DFT results

formula; system; theory; remark; result
clean rutile SnO2(110) slab; ordered monolayer of the carboxylic acid C19H38O2 (R-COOH → RCOO* + H*, R = octadecyl, H* on a surface anion); rev-vdW-DF2; "not checked against measurements; sensitive to the slab's thickness; a small difference, which magnifies errors"; reaction energy per added molecule (on going from 2.33 to 3.11 per nm², negative if favourable) -3.4 eV
clean Pd(111); ordered monolayer of the amine C10H6F17N (R-NH2 → RNH2*, R = 1H,1H,2H,2H-perfluorodecyl); BEEF-vdW on rev-vdW-DF2 geometries; "not checked against measurements; r2SCAN+rVV10's magnetism here may be an artefact; a small difference, which magnifies errors"; "reaction energy per added molecule (on going from 2.54 to 3.05 per nm², negative if favourable) -0.3 eV; reaction energy per added molecule (on going from 3.05 to 3.81 per nm², negative if favourable) -1.8 eV"
bare TiC(100); ordered monolayer of the amine C12H27N (R-NH2 → RNH2*, R = dodecyl); BEEF-vdW on rev-vdW-DF2 geometries; "not checked against measurements; a small difference, which magnifies errors"; "reaction energy per added molecule (on going from 3.57 to 4.29 per nm², negative if favourable) -1.8 eV; reaction energy per added molecule (on going from 4.29 to 5.36 per nm², negative if favourable) -0.6 eV"
clean TiO2 anatase (101); ordered monolayer of the carboxylic acid C7H5F9O2 (R-COOH → RCOO* + H*, R = 1H,1H,2H,2H-perfluorohexyl, H* on a surface anion); optB88-vdW on rev-vdW-DF2 geometries; "not checked against measurements; a small difference, which magnifies errors"; "reaction energy per added molecule (on going from 2.07 to 2.58 per nm², negative if favourable) -2.4 eV; reaction energy per added molecule (on going from 2.58 to 3.45 per nm², negative if favourable) -1.6 eV"
clean Nb(110); ordered monolayer of the phosphonic acid C8H19O3P (R-PO(OH)2 → RPO3H* + ½ H2, R = octyl); optB88-vdW on rev-vdW-DF2 geometries; "not checked against measurements; a small difference, which magnifies errors"; "reaction energy per added molecule (on going from 3.72 to 4.34 per nm², negative if favourable) -3.8 eV; reaction energy per added molecule (on going from 4.34 to 5.21 per nm², negative if favourable) -3.4 eV"
4H-polytype SiC(0001) with every topmost Si atom bearing one OH; ordered monolayer of the aminosilane C15H35NSi (O-H* + R-SiMe2(NMe2) → O-SiMe2R* + HNMe2, R = undecyl); r2SCAN+rVV10 on rev-vdW-DF2 geometries; "not checked against measurements; on the hexagonally stacked one of this polytype's two terraces; a small difference, which magnifies errors; at one density or more, the reference surface relaxed to a lower form"; reaction energy per added molecule (on going from 2.44 to 3.05 per nm², negative if favourable) -0.7 eV
bare w-ZnO(10-10); ordered monolayer of the carboxylic acid C13H23F3O2 (R-COOH → RCOO* + H*, R = 12,12,12-trifluorododecyl, H* on a surface anion); BEEF-vdW on rev-vdW-DF2 geometries; "not checked against measurements; a small difference, which magnifies errors"; "reaction energy per added molecule (on going from 2.39 to 2.98 per nm², negative if favourable) -3.2 eV; reaction energy per added molecule (on going from 2.98 to 3.98 per nm², negative if favourable) -1.5 eV"
bare Al(111); ordered monolayer of the alkyne C6H10 (R-C≡CH → RCC* + ½ H2, R = butyl); BEEF-vdW on rev-vdW-DF2 geometries; "not checked against measurements; a thicker slab binds a little more weakly; a small difference, which magnifies errors"; "reaction energy per added molecule (on going from 3.63 to 4.15 per nm², negative if favourable) -0.6 eV; reaction energy per added molecule (on going from 4.15 to 4.84 per nm², negative if favourable) -0.4 eV"
clean Ir(111); ordered monolayer of the alkyne C12H5F17 (R-C≡CH → RCC* + ½ H2, R = 1H,1H,2H,2H-perfluorodecyl); BEEF-vdW on rev-vdW-DF2 geometries; "not checked against measurements; a thicker slab probably binds a little more strongly; a small difference, which magnifies errors"; "reaction energy per added molecule (on going from 2.24 to 2.62 per nm², negative if favourable) -3.0 eV; reaction energy per added molecule (on going from 2.62 to 3.14 per nm², negative if favourable) -2.1 eV"
clean Cu(100); ordered monolayer of the carboxylic acid C8H8O2 (R-COOH → RCOO* + ½ H2, R = benzyl); BEEF-vdW on rev-vdW-DF2 geometries; "not checked against measurements; a small difference, which magnifies errors"; "reaction energy per added molecule (on going from 3.94 to 4.51 per nm², negative if favourable) -0.7 eV; reaction energy per added molecule (on going from 4.51 to 5.26 per nm², negative if favourable) 1.4 eV"
diamond(111):H at full coverage (one H per topmost C atom); ordered monolayer of the alkyne C6H10 (C-H* + R-C≡CH → C-CH=CHR*, R = butyl); r2SCAN+rVV10 on rev-vdW-DF2 geometries; "not checked against measurements; a small difference, which magnifies errors"; "reaction energy per added molecule (on going from 3.65 to 4.56 per nm², negative if favourable) -1.7 eV; reaction energy per added molecule (on going from 4.56 to 5.21 per nm², negative if favourable) -1.6 eV"
bare β-Ga2O3(010); ordered monolayer of the thiol C12H26S (R-SH → RS* + H*, R = dodecyl, H* on a surface anion); optB88-vdW on rev-vdW-DF2 geometries; "not checked against measurements; the uncoated surface has a lower, rebuilt form; a small difference, which magnifies errors; at one density or more, includes a rearrangement of the surface"; reaction energy per added molecule (on going from 2.91 to 4.37 per nm², negative if favourable) -2.8 eV
bare GaN(10-10) surface; ordered monolayer of the thiol C10H5F17S (R-SH → RS* + H*, R = 1H,1H,2H,2H-perfluorodecyl, H* on a surface anion); rev-vdW-DF2; "not checked against measurements; a small difference, which magnifies errors"; "reaction energy per added molecule (on going from 2.03 to 2.43 per nm², negative if favourable) -3.3 eV; reaction energy per added molecule (on going from 2.43 to 3.04 per nm², negative if favourable) -3.4 eV"
clean W(110); ordered monolayer of the amine C6H7N (R-NH2 → RNH2*, R = phenyl); r2SCAN+rVV10 on rev-vdW-DF2 geometries; "not checked against measurements; a small difference, which magnifies errors; at one density or more, a ring has leant over, and binds through its carbons"; reaction energy per added molecule (on going from 3.54 to 4.04 per nm², negative if favourable) 0.5 eV
bare CoSi2(111), ending in a Si-Co-Si trilayer; ordered monolayer of the carboxylic acid C5H10O2 (R-COOH → RCOO* + ½ H2, R = butyl); BEEF-vdW on rev-vdW-DF2 geometries; "not checked against measurements; a small difference, which magnifies errors"; reaction energy per added molecule (on going from 3.28 to 4.10 per nm², negative if favourable) -2.1 eV
bare NiAl(110) surface; ordered monolayer of the carboxylic acid C7H6O2 (R-COOH → RCOO* + ½ H2, R = phenyl); rev-vdW-DF2; "not checked against measurements; a small difference, which magnifies errors"; reaction energy per added molecule (on going from 3.46 to 4.33 per nm², negative if favourable) -2.2 eV
clean rutile GeO2(110) slab; ordered monolayer of the alcohol C12H26O (R-OH → RO* + H*, R = dodecyl, H* on a surface anion); optB88-vdW on rev-vdW-DF2 geometries; "not checked against measurements; sensitive to the slab's thickness; a small difference, which magnifies errors; at one density or more, protons moved, so the layer isn't quite the equation's product"; "reaction energy per added molecule (on going from 2.80 to 3.74 per nm², negative if favourable) -2.7 eV; reaction energy per added molecule (on going from 3.74 to 4.20 per nm², negative if favourable) -1.3 eV"
bare ZrN(100); ordered monolayer of the amine C4H11N (R-NH2 → RNH2*, R = butyl); rev-vdW-DF2; "not checked against measurements; a small difference, which magnifies errors"; "reaction energy per added molecule (on going from 3.18 to 3.82 per nm², negative if favourable) -0.8 eV; reaction energy per added molecule (on going from 3.82 to 4.77 per nm², negative if favourable) -1.0 eV"